First-principles data

1. Ti8C4N3O in R-3m, No. 166, boron incorporated on the carbon sublattice (site 1 of 2), 1 in 8: r2SCAN meta-GGA lattice constant a 6.060 Å, lattice constant c 14.94 Å, mean distance from the doped site to its 6 nearest neighbours 2.125 Å, change in volume per atom 0.672 %